DFT results

compound	space group	system	theory	remark	result
amorphous InGaZnO4 of low density (5.53 g/cm³)	-	Zn atom (bonded to 3 O and 1 H; to 3 O without the defect; 1.68 Å from the defect) at two interstitial H from a split H2 (charge 0; as one H on metal and a hydroxyl; the metals nearest to either H are Zn at 1.7 Å, Zn at 1.7 Å, Zn at 2.3 Å, Ga at 2.4 Å and Ga at 2.6 Å)	r2SCAN meta-GGA	such values missed their lab check; a learned potential made the glass	zinc-67 quadrupolar coupling C_Q -10.6 MHz; electric field gradient asymmetry parameter 0.73
amorphous mixed oxide of indium, gallium and zinc in the atomic proportions 2:1:2	-	Ga atom (bonded to 4 O; 2.49 Å from the defect) at interstitial H (charge +1; as a hydroxyl; nearest metals Ga at 2.5 Å, Ga at 2.5 Å, Zn at 2.6 Å, In at 2.7 Å and In at 2.7 Å)	LAK on r2SCAN geometries	such values missed their lab check; a learned potential made the glass; includes a lasting rearrangement of the glass; the sign means little, as η is near 1	⁷¹Ga quadrupole coupling C_Q (eQV_zz/h) 9.7 MHz
bare molybdenum (110) substrate	-	band of the C-C stretch of CH bonded to two C and Mo (mixed with the C-C stretch of CH bonded to two C and two Mo; bend of CH bonded to two C and two Mo; one mode per cell) at the reacting site after the step RuCp2 → Ru(C5H5)* + C5H5*, computational cell 1.1 nm² in area	DFT (PBEsol)	not checked against measurements; the product may have lower forms	out-of-plane IR intensity per cell 2.0 km/mol
Mo2C	Pbcn, no. 60	F interstitial (F(i)), p(F2) = 1 bar, compound formation neglected	r2SCAN+rVV10 on rescaled r2SCAN geometries	not checked against measurements	base-10 logarithm of the solid solubility of fluorine at 100 °C in atoms per matrix atom -8.1; base-10 logarithm of the solid solubility of fluorine at 400 °C in atoms per matrix atom -6.3; base-10 logarithm of the solid solubility of fluorine at 800 °C in atoms per matrix atom -5.4